DFT results

MEAM (force field) run on FeSi-type PtAl (001), 7.4 Å slab finished: surface energy γ = 1.26 J m-2
r2SCAN+D4 run on hcp Sr in No. 194 finished: N(E) within ~0.2 eV of EF = 1.344 states/eV per atom, average band velocity magnitude at EF = 3.190 10⁵ m/s
LDA run on CaF2 in Fm-3m finished: calculated widest band gap in the vicinity of the Fermi level = 7.271 eV, calculated energy gap between occupied and unoccupied states = 7.271 eV [expt.: band gap 12.0 eV (approximate value)]
LDA run on CrMoCN (11-20) in No. 156, 5.6 Å slab (remark: doubtful: it includes the strain energy of another functional's geometry) finished: surface energy γ = 2.82 J m-2
r2SCAN run on RhPt in No. 166 finished: N(E) within ~0.4 eV of EF = 1.525 states/eV per atom
PBE+rVV10L run on WSeTe in No. 164, isolated sheet, 1-layer (remark: doubtful) finished: VBM depth below vacuum = 5.30 eV
PBE+D3(BJ) run on Ga5PAs4 in Cm, neutral P-on-Ga antisite (site 5 of 5), 30-atom cell, from the pure elements (remark: doubtful: it includes the strain energy of another functional's geometry) finished: formation energy = 2.37 eV
PET-OMat-S (machine-learned potential) run on CoNiSi4 in No. 166, point defect V_Ni[0], 24-atom host supercell, chemical potentials taken from the elemental phases finished: formation energy = 2.73 eV